[RPBE on r2SCAN geometries] zirconium carbide (ZrC) (space group #225), Sc in solid solution, rich limits set by the pure elements or spontaneous vacancies, ignoring other compounds (remark: the same calculation in r2SCAN missed its lab check; this route is in doubt): Q (V_Zr mechanism, equilibrium, Zr-rich, from the most stable site) = 10.97 eV, activation energy for Zr-vacancy-mediated diffusion at equilibrium under C-rich conditions, referenced to the most stable site = 10.10 eV